Calculated properties

C16H12O3 in P21 by r2SCAN+rVV10 => nearest neighbours (C–H) 1.08 Å, nearest neighbours (C–O) 1.23 Å, nearest neighbours (C–C) 1.38 Å
In₂CuSbO₆ in R3 by r²SCAN => field gradient Vzz (Cu) 12.0 ×10²¹ V/m², field gradient's asymmetry (Cu) 0.00, quadrupole coupling size (Cu) 63.6 MHz, highest NQR line (Cu) 31.8 MHz, field gradient Vzz (Sb) 2.70 ×10²¹ V/m², field gradient's asymmetry (Sb) 0.00
Al₂B₃O₈H in Pnma by r²SCAN => shear modulus 23.0 GPa, Young's modulus 58.3 GPa, Poisson ratio 0.27, density 2.04 g/cm³, hydrostatic bulk modulus 27.2 GPa, universal anisotropy index 17
Hg₃GeSe₂F₆ in P-3m1 by r2SCAN+rVV10 => energy of formation -1.69 eV per atom
Zn₂Ni₇Ca₃ in R-3m by r²SCAN => plasma frequency 2.62 eV, rms Fermi velocity 2.30 ×10⁵ m/s, resistivity times mean free path 17.5 ×10⁻¹⁶ Ω m², lowest plasma frequency 2.39 eV, highest plasma frequency 2.73 eV, resistivity times mean free path along best axis 16.1 ×10⁻¹⁶ Ω m²
NbTi₂Sr₃O₉ in P-3m1 by r2SCAN+U => colour CIELAB (L*) 35, colour CIELAB (a*) -3, colour CIELAB (b*) -11, colour CIELAB (C*) 11
GaRuNiV in I-4m2 by r²SCAN => permittivity at 633 nm (ε1) 15, permittivity at 633 nm (ε2) 37
AlAgLa in Imm2 by r²SCAN => nearest neighbours (Ag–Al) 2.75 Å, nearest neighbours (La–Al) 3.21 Å, nearest neighbours (La–Ag) 3.25 Å
V₅Si₂P in I4/mcm by r²SCAN => interband ε2 (0.5 eV) 101, interband ε2 (0.75 eV) 44, interband ε2 (1 eV) 32, interband ε2 (1.25 eV) 25, interband ε2 (1.5 eV) 23, interband ε2 (2 eV) 21
Co₃K₂S₄ in Fmmm by r²SCAN => mean Bader charge (K) 0.82 e, mean Bader charge (Co) 0.54 e, mean Bader charge (S) -0.82 e
Ir₃RuSc₄ in I4/mmm by r²SCAN => plasma frequency 5.28 eV, rms Fermi velocity 7.91 ×10⁵ m/s, resistivity times mean free path 14.6 ×10⁻¹⁶ Ω m², lowest plasma frequency 5.18 eV, highest plasma frequency 5.33 eV, resistivity times mean free path along best axis 14.0 ×10⁻¹⁶ Ω m²
LiFrS in P4/nmm by r2SCAN+rVV10 => energy of formation -1.36 eV per atom
Cu₂TlTeCl₈ in P-1 by r2SCAN+rVV10 shifted to the HSE06 gap => calculated onset above band gap 0.05 eV, onset of direct absorption at 10 per μm 0.77 eV, direct absorption at 589 nm 1.2 per μm, efficiency of an ideal solar cell 0.5 μm thick by direct absorption 16.5 %
Li2Cr(PO4)2 in Cc by r2SCAN+U => electron density of states mass 6.1 m_e, effective density of conduction states at 300 K 3.8e+20 per cm³, distance to the next conduction band of its spin 0.00 eV, distance to the conduction bottom of the other spin 2.10 eV, hole mass 4.1 m_e, hole density of states mass 4.3 m_e
CuTa₄Ge in I422 by r²SCAN => reflectance (450 nm) 50 %, reflectance (550 nm) 49 %, reflectance (633 nm) 49 %, reflectance (650 nm) 50 %
Cs2BiPuO6 in Fm-3m by r²SCAN => nearest neighbours (Pu–O) 2.02 Å, nearest neighbours (Bi–O) 2.39 Å, nearest neighbours (Cs–O) 3.13 Å
CoSrO₃ in C2/c by r2SCAN+U shifted to the HSE06 gap => onset of direct absorption at 1 per μm 3.02 eV, calculated onset above band gap 0.10 eV, onset of direct absorption at 10 per μm 3.27 eV, direct absorption at 589 nm 0.00 per μm, efficiency of an ideal solar cell 0.5 μm thick by direct absorption 4.4 %
Pt₁₂Pd₃Mn in P4/mmm by r²SCAN => nearest neighbours (Mn–Pt) 2.75 Å, nearest neighbours (Pt–Pt) 2.75 Å, nearest neighbours (Pd–Pt) 2.77 Å
SnHgF₆ in R-3 by r²SCAN => electron density of states mass 0.53 m_e, effective density of conduction states at 300 K 9.8e+18 per cm³, distance to the next conduction band 4.91 eV, hole mass 3.5 m_e, hole density of states mass 14 m_e, effective density of valence states at 300 K 1.3e+21 per cm³
Hf2NbSn in P4/mmm by r²SCAN (remark: metallic, and in good metals electrons carry most of the heat) => bulk over shear modulus 2.23, longitudinal sound speed 4.28 km/s, transverse sound speed 2.27 km/s, mean sound speed 2.53 km/s, Debye temperature 276 K, minimum lattice thermal conductivity 0.66 W/(m K)
In₄Mg₃ in Cmmm by r²SCAN => absorption of a small sphere in water (400 to 700 nm) 6.1 μm²/μm³, absorption of a small sphere in water (700 to 1350 nm) 1.8 μm²/μm³
CrSrF₅ in C2/c by r2SCAN+U shifted to the HSE06 gap => refractive index at 589 nm (along c) 1.45, refractive index at 589 nm (along b) 1.46, refractive index at 589 nm (perpendicular to the bc plane) 1.48
C₁₉H₁₄NOPS in P-1 by r2SCAN+rVV10 => electrons per atom (filled shells, C 2p) 2.9, band centre from the valence band top (filled shells, C 2p) -4.31 eV, electrons per atom (filled shells, H 1s) 0.7, band centre from the valence band top (filled shells, H 1s) -5.38 eV, electrons per atom (filled shells, P 3p) 1.9, band centre from the valence band top (filled shells, P 3p) -5.53 eV
AgRh₂Y₂ in P4/mbm by r²SCAN => permittivity at 633 nm (ε1) 0.08, permittivity at 633 nm (ε2) 26
ReMoNa₂O₆ in P2₁/c by r2SCAN+U => net moment 0.00 μB per atom
SnTiF₆ in C2/c by r²SCAN => mean Bader basin volume (Ti) 6.5 Å³, mean Bader basin volume (Sn) 21.5 Å³, mean Bader basin volume (F) 14.9 Å³
RhGeTe in P2₁/c by r²SCAN => r2SCAN gap without the coupling 0.39 eV
GdLiTe₂ in R-3m by HSE06 => calculated band gap 1.50 eV
ZnSr₂SbO₆ in P2₁/c by r²SCAN => volume 12.7 Å³ per atom
Cd₂TlRb₂F₇ in I4/mmm by r²SCAN => electron density of states mass 0.62 m_e, effective density of conduction states at 300 K 1.2e+19 per cm³, distance to the next conduction band 0.68 eV, hole mass 1.9 m_e, hole density of states mass 6.9 m_e, effective density of valence states at 300 K 4.5e+20 per cm³
PuPaCs₂S₄ in P2/m by r2SCAN+rVV10 => electrons per atom (filled shells, Cs 5p) 5.9, band centre from the Fermi level (filled shells, Cs 5p) -10.44 eV, electrons per atom (filled shells, Pa 6d) 2.5, electrons per atom (filled shells, Pa 5f) 1.8, band centre from the Fermi level (filled shells, Pa 5f) -1.54 eV, electrons per atom (filled shells, Pu 6d) 1.9
Pu₂PbTl₃S₆ in C2/m by r2SCAN+rVV10 => sizes of spin moments (with spin-orbit coupling, Pu) 4.20 μB, net spin moment (with spin-orbit coupling) 8.69 μB per formula unit